Calculated properties

Calculations on the (010) orthorhombic ordered NbAs₀.₅P₀.₅ surface [Imm2] (slab thickness = 6.8 Å) with DFT-PBE (remark: doubtful: it includes the strain energy of another functional's geometry) yield a surface energy of 2.35 J/m2.